Computed values

According to r²SCAN, an In atom (with a share of the trapped electrons; neighbours O at 2.11, 2.14 and 2.15 Å; nearest metal Zn at 2.52 Å; 3.75 Å from the defect) at interstitial H (charge -1; as a hydroxyl; nearest metals Ga at 2.7 Å, Zn at 2.7 Å, In at 2.9 Å, In at 2.9 Å and In at 3.1 Å) in amorphous InGaZnO_x (In/Ga/Zn molar ratio 2/2/1) (remark: a learned potential made the glass; metals trap two of the electrons, and in HSE06 such forms are almost never as stable as charge +1) has a sphere-projected s population difference for the same atom (defective minus defect-free) of 0.20.
At the ωB97M-V//ωB97X-D3(BJ) level, the gas-phase ion-pair formation e⁻ + InMe2(tBu) → InMe(tBu)⁺ + CH3⁻ + e⁻ (remark: not checked against measurements) shows a 0 K thermochemical limit for the reaction of 8.29 eV.
At the HSE06 level, an O vacancy holding one H (charge 0; as H on metal; the missing O was bonded to 2 Ga and 1 Zn; nearest metals Ga at 1.6 Å, Ga at 1.9 Å, Zn at 2.5 Å, Zn at 3.0 Å and Zn at 3.3 Å) in Ga-Zn-O in the amorphous phase (Ga:Zn at. ratio 1:1) (remark: not checked against measurements; a learned potential made the glass) shows an energy of charge state q minus the mean energy of states q−1 and q+1 (q is never stable when positive) of 1.38 eV.
At the PBE0-D3(BJ) level, the gas-phase reaction Ru(EtCp)2 + H2 → Ru(EtCp)H + EtCpH (remark: not checked against measurements) shows an enthalpy of reaction at 298 K of 354.1 kJ/mol and an entropy of reaction at 298 K and 1 bar of 105 J/(mol K).